Computed values

Formula; Space group; Functional; Result
TlEuBr3 (thallium europium bromide); Cmcm; r²SCAN+rVV10; "mean Bader atomic volume of thallium 31.5 Å3; mean Bader atomic volume of europium 20.9 Å3; mean Bader atomic volume of bromine 39.0 Å3"
YSc2Ir9; R-3m; DFT-r2SCAN; "ε2^inter(0.5 eV) 112; ε2^inter(0.75 eV) 71; ε2^inter(1 eV) 62; ε2^inter(1.25 eV) 59; ε2^inter(1.5 eV) 47; ε2^inter(2 eV) 31"
huntite-type lanthanum iron borate; -; r²SCAN+U; effective mass of conduction electrons within the a–b plane 38 m0
Ag5In2; C2/c; DFT-r2SCAN; DOS(EF) 0.31 per eV per atom